At the PBEsol level, NaBiTi2O6 [No. 146] (remark: without LO-TO splitting) shows an ω_max(Γ) of 798 cm^-1.